DFT results

With PW91, we obtain for tetragonal GeSb [P4/mmm] a DOS at E$_{F}$ of 0.525 states/eV per atom and a mean magnitude of the group velocity on the Fermi surface of 11.96 10⁵ m/s.

Calculations on zinc-blende CdTe [F-43m] (-0.5% uniaxial strain along [111]) with bond-order (force field) yield a strain-induced change in total energy of 0.134 meV per atom and a uniaxial stress (+ tensile, − compressive) of -0.251 GPa.

With GGA-PBE, we obtain for TlSbO3 [R-3] a hole eff. mass (directional harmonic avg.) of 0.848 m_0.

With GGA-PBE, we obtain for trigonal LaLuO$_{3}$ [P3m1] (at a pressure of 4 GPa) a lattice parameter a of 3.740 Å, a c-axis length of 5.884 Å, a crystallographic density D$_{x}$ of 8.431 g/cc, an average nearest-neighbor distance of 2.265 Å, a shortest La nearest-neighbour distance of 2.327 Å and a maximum first-shell La–neighbour separation r$_{max}$ of 2.633 Å.